Task: estimate the DFT-PBE result for P2OTe2 (space group P4/nmm).
Answer: calculated band gap 0.0 eV

Task: estimate the DFT-PBE result for TiBiFe2O6 (space group R3) (ε_[0001] = -2.4%, uniaxial).
Answer: calculated band gap 0.0 eV